{"formula": "LuPt2Sn", "sg": "P63/mmc", "xc": "r2SCAN meta-GGA", "density [g/cm3]": 14.53, "energy above the lowest-energy combination of other phases [meV per atom]": -26, "cohesive energy (E_coh) [eV/atom]": 5.80, "electronic DOS g(E_F) [per eV per atom]": 0.39}
{"formula": "TlLuTe2", "sg": "R-3m", "expt.": "density 7.73 g/cm³ (α-NaFeO2 type, X-ray density)", "xc": "r2SCAN+rVV10", "density [g/cm3]": 7.99, "energy above the lowest-energy combination of other phases [meV per atom]": -50, "cohesive energy (E_coh) [eV/atom]": 4.14}
{"formula": "Cu2ScS3", "sg": "R3m", "xc": "DFT (PBE)", "density [g/cm3]": 4.07, "energy above the lowest-energy combination of other phases [meV per atom]": 8, "cohesive energy (E_coh) [eV/atom]": 4.32, "electronic DOS g(E_F) [per eV per atom]": 0.35}
{"formula": "barium metasilicate", "sg": "I-4", "expt.": "BaSiO3 (P212121): density 4.4 g/cm³", "xc": "r2SCAN meta-GGA", "density [g/cm3]": 4.27, "energy above the lowest-energy combination of other phases [meV per atom]": 135, "cohesive energy (E_coh) [eV/atom]": 6.15}
{"formula": "Np2Zr3Si4", "sg": "P63/mcm", "xc": "r2SCAN meta-GGA", "density [g/cm3]": 8.25, "energy above the lowest-energy combination of other phases [meV per atom]": 146, "cohesive energy (E_coh) [eV/atom]": 5.62, "electronic DOS g(E_F) [per eV per atom]": 0.53}
{"formula": "CsLuI3", "sg": "P63/mmc", "xc": "HSE06 hybrid DFT", "density [g/cm3]": 5.18, "energy above the lowest-energy combination of other phases [meV per atom]": 103}
{"formula": "YPt4Al4", "sg": "P4/nmm", "xc": "r2SCAN meta-GGA", "density [g/cm3]": 10.84, "cohesive energy (E_coh) [eV/atom]": 5.71, "electronic DOS g(E_F) [per eV per atom]": 0.421}
{"formula": "NbAsO4", "sg": "Pna21", "xc": "r2SCAN meta-GGA", "density [g/cm3]": 4.79, "cohesive energy (E_coh) [eV/atom]": 5.62}
{"formula": "MnThTe3", "sg": "Cmcm", "xc": "r2SCAN meta-GGA", "density [g/cm3]": 7.41, "energy above the lowest-energy combination of other phases [meV per atom]": -19, "cohesive energy (E_coh) [eV/atom]": 4.30}
{"formula": "TmPtCu3In", "sg": "P63/mmc", "xc": "r2SCAN meta-GGA", "density [g/cm3]": 11.14, "electronic DOS g(E_F) [per eV per atom]": 0.383}
{"formula": "Li4GeO3(O2)", "sg": "Pmn21", "xc": "r2SCAN meta-GGA", "density [g/cm3]": 3.58, "energy above the lowest-energy combination of other phases [meV per atom]": 137, "cohesive energy (E_coh) [eV/atom]": 4.24}
{"formula": "Sn5Sb2Se8", "sg": "P-3m1", "xc": "r2SCAN+rVV10", "density [g/cm3]": 6.04, "energy above the lowest-energy combination of other phases [meV per atom]": 37, "cohesive energy (E_coh) [eV/atom]": 3.35, "electronic DOS g(E_F) [per eV per atom]": 0.00}
{"formula": "MnCrO4", "sg": "P2/c", "xc": "r2SCAN+U", "density [g/cm3]": 4.58, "electronic DOS g(E_F) [per eV per atom]": 0.011}
{"formula": "ScNiIr2B", "sg": "P4/mbm", "xc": "r2SCAN meta-GGA", "density [g/cm3]": 13.14, "cohesive energy (E_coh) [eV/atom]": 6.55, "electronic DOS g(E_F) [per eV per atom]": 0.39}
{"formula": "K2FeGeTe4", "sg": "I-42m", "xc": "r2SCAN meta-GGA", "density [g/cm3]": 4.54, "cohesive energy (E_coh) [eV/atom]": 3.01}
{"formula": "RbH3S2", "sg": "Cmc21", "xc": "r2SCAN+D3", "density [g/cm3]": 2.13, "energy above the lowest-energy combination of other phases [meV per atom]": 13}
{"formula": "CsAg2GaF6", "sg": "R3", "xc": "r2SCAN+rVV10", "density [g/cm3]": 5.68, "energy above the lowest-energy combination of other phases [meV per atom]": 49, "cohesive energy (E_coh) [eV/atom]": 3.82}
{"formula": "CaBiI3", "sg": "C2/m", "xc": "r2SCAN+rVV10", "density [g/cm3]": 5.05, "cohesive energy (E_coh) [eV/atom]": 3.04}
{"formula": "K2AgFeI6", "sg": "C2", "xc": "r2SCAN+rVV10", "density [g/cm3]": 4.02, "energy above the lowest-energy combination of other phases [meV per atom]": 63, "cohesive energy (E_coh) [eV/atom]": 2.67}
{"formula": "spinel-type Fe2AlO4", "xc": "r2SCAN+U", "density [g/cm3]": 4.72, "energy above the lowest-energy combination of other phases [meV per atom]": 62}
{"formula": "KIr2Sb2", "sg": "I4/mmm", "case": "no spin", "xc": "r2SCAN meta-GGA", "density [g/cm3]": 8.74, "cohesive energy (E_coh) [eV/atom]": 4.40, "electronic DOS g(E_F) [per eV per atom]": 0.32}
{"formula": "Zr5Ge3C", "sg": "P63/mcm", "xc": "r2SCAN meta-GGA", "density [g/cm3]": 7.11, "energy above the lowest-energy combination of other phases [meV per atom]": -13, "cohesive energy (E_coh) [eV/atom]": 6.26, "electronic DOS g(E_F) [per eV per atom]": 0.58}
{"formula": "Li4BaCdTe4", "sg": "I-4m2", "xc": "DFT (PBEsol)", "density [g/cm3]": 4.80}
{"formula": "zinc succinate", "sg": "C2", "xc": "DFT (PBE)", "density [g/cm3]": 2.03, "energy above the lowest-energy combination of other phases [meV per atom]": 96, "cohesive energy (E_coh) [eV/atom]": 4.93}